Simulation summary

Formula & Space group & System & Theory & Remark & Result \\
\hline
Cs₂NaInF₆ & Fm3̄m & - & evGW0@r²SCAN & - & calculated electronic band gap 9.84 eV \\
Ga₅Al₃As₈ & R3m & - & PBEsol+D3 & - & calculated electronic band gap 0.86 eV \\
RbKC₂O₂ & Cmcm & +3% [010] uniaxial strain & LDA & - & average electron effective mass 0.64 mₑ \\
Ni₃Cu₂Co₂ & C2/m & - & MS1 & doubtful: it includes the strain energy of another functional's geometry & E_form 0.02 eV atom⁻¹ \\
Pt5Au3 & R-3m & - & PBEsol & - & E_form 0.04 eV atom⁻¹ \\
MoSn₄C₅ & P3m1 & - & r²SCAN+SOC & - & DOS near EF (about ±0.2 eV) 0.249 states/eV per atom \\
TiTaRu₃Al₃ & Pmm2 & - & PBEsol & - & volume 14.6 Å3/atom \\
BaSrPd₂Rh₄In₈ & P2/m & - & PBEsol & - & lowest ω_opt(Γ) (< 0 if imaginary) 56.61 cm^-1 \\
Hf₂PtSi₂ & C2/m & - & r2SCAN & - & E_form -0.99 eV atom⁻¹ \\
V6MoFe & P4/mmm & +2.4% biaxial strain in the (001) plane & r2SCAN & - & volume 13.4 Å3/atom \\
Rb₂MgIBr₃ & Immm & at 4.5 GPa & GW (G0W0 from HSE06) & - & calculated electronic band gap 6.28 eV \\
Zr₅Zn & P4/mmm & - & WC & - & volume 20.9 Å3/atom \\